formula  space group  system  theory  result
SrPt2In2 intermetallic  No. 11  La incorporated on the Sr sublattice (LaSr), 12.5% La doping  r²SCAN+D3(BJ)-ATM  DOS near E_F (about ±0.4 eV) 0.463 states/eV per atom
Ag3CuZn12 intermetallic  No. 123  Cd incorporated on the Zn sublattice (CdZn) (site 2 of 5), 8.33% Cd doping  DFT-HSE06  DOS near E_F (about ±0.4 eV) 0.241 states/eV per atom
TiNb5Mo6 intermetallic  No. 71  -  DFT-PBEsol  DOS near E_F (about ±0.4 eV) 0.853 states/eV per atom; isotropic shear modulus μ (Hill approximation) 69.68 GPa; Hill Young's modulus E_H 189.4 GPa; ν_VRH 0.359; speed of sound (longitudinal, polycrystalline) 5.827 km s⁻¹; aggregate shear-wave velocity V_S 2.732 km s⁻¹
Ti5Rh3  P63/mcm  -  SCAN  DOS near E_F (about ±0.4 eV) 1.065 states/eV per atom